First-principles data

ordered AlSb0.125As0.875 (F-43m), tantalum incorporated on the aluminum sublattice, ordered-alloy host, Wyckoff position 16e, coordinated by 4 As atoms (mean bond length 2.48 Å) by r2SCAN → closest tantalum–arsenic distance, charge state +2 2.49 Å, distance of the Ta atom from the lattice site, charge +2 0.05 Å, closest tantalum–arsenic distance, charge state +1 2.54 Å, distance of the Ta atom from the lattice site, charge +1 0.03 Å, closest tantalum–arsenic distance, charge state 0 2.56 Å, distance of the Ta atom from the lattice site, charge 0 0.01 Å
ordered AlSb0.5As0.5 (P-4m2), tantalum incorporated on the aluminum sublattice, ordered phase of the alloy by HSE06 → closest tantalum–arsenic distance, charge state +2 2.49 Å, distance of the Ta atom from the lattice site, charge +2 0.11 Å, closest tantalum–arsenic distance, charge state +1 2.52 Å, distance of the Ta atom from the lattice site, charge +1 0.18 Å, closest tantalum–arsenic distance, charge state 0 2.55 Å, distance of the Ta atom from the lattice site, charge 0 0.13 Å